First-principles data

monoclinic Fe2OF2 (C2/c) by r2SCAN+U => average QTAIM charge of Fe 1.51 e, average QTAIM charge of O -1.36 e, average QTAIM charge of F -0.83 e
orthorhombic Am2UN4 (Pbam) by r2SCAN meta-GGA => average QTAIM charge of U 2.49 e, average QTAIM charge of Am 1.75 e, average QTAIM charge of N -1.50 e
rhombohedral ZnPd2MgSc4 (R-3m) by r2SCAN meta-GGA => average QTAIM charge of Sc 1.46 e, average QTAIM charge of Mg 1.14 e, average QTAIM charge of Pd -2.83 e, average QTAIM charge of Zn -1.33 e
K2La(NO3)5·2H2O (Fdd2) by r2SCAN meta-GGA => average QTAIM charge of K 0.91 e, average QTAIM charge of La 2.29 e, average QTAIM charge of N 0.90 e, average QTAIM charge of H 0.63 e, average QTAIM charge of O -0.65 e
orthorhombic InFe2Sc8 (Imm2) by r2SCAN meta-GGA => average QTAIM charge of Sc 1.16 e, average QTAIM charge of Fe -3.31 e, average QTAIM charge of In -2.66 e
monoclinic IrYO5 (C2/c) by r2SCAN meta-GGA => average QTAIM charge of Y 2.30 e, average QTAIM charge of Ir 2.51 e, average QTAIM charge of O -0.96 e
monoclinic MoV2O8 (C2/m) by r2SCAN meta-GGA => average QTAIM charge of V 2.35 e, average QTAIM charge of Mo 2.97 e, average QTAIM charge of O -0.96 e
InNb6Te8 (P-6) by r2SCAN meta-GGA => average QTAIM charge of In 0.48 e, average QTAIM charge of Nb 0.97 e, average QTAIM charge of Te -0.79 e
K3NpSn2S6 (C2/m) by r2SCAN+rVV10 => average QTAIM charge of K 0.80 e, average QTAIM charge of Np 2.00 e, average QTAIM charge of Sn 1.20 e, average QTAIM charge of S -1.13 e
monoclinic Co7Te4O12Br6 (C2/c) by r2SCAN+U => average QTAIM charge of Co 1.35 e, average QTAIM charge of Te 2.33 e, average QTAIM charge of Br -0.63 e, average QTAIM charge of O -1.25 e
Co3Ge (Pm-3m) by r2SCAN meta-GGA => average QTAIM charge of Co 0.04 e, average QTAIM charge of Ge -0.11 e
LiRhTiO4 (Imma) by r2SCAN meta-GGA => average QTAIM charge of Li 0.91 e, average QTAIM charge of Rh 1.33 e, average QTAIM charge of Ti 2.32 e, average QTAIM charge of O -1.14 e